First-principles data

Formula	Case	Theory	Minimum Ti-Ni distance between adsorbate Ti and surface Ni [Å]
Ti(NMe2)4 adsorbed on bare Ni(111)	intact molecule, surface coverage 1.20 nm^-2	vdW-DF2	2.78